Simulation summary

With r²SCAN, we obtain for rocksalt EuO a calculated density of 8.67 g/cm³, a cohesive energy (E_coh) of 5.54 eV/atom and a N(E_F) of 0.47 per eV per atom. As measured, it has a density of 8.25 g/cm³ (halite, calculated from molar volume).